Simulation summary

Mg4ZrTi3O12 in P-1 | rSCAN (remark: doubtful: it includes the strain energy of another functional's geometry) | excess enthalpy over a mechanical mixture of Pnma MgTiO₃ and Pnma MgZrO₃: 9.859 meV per atom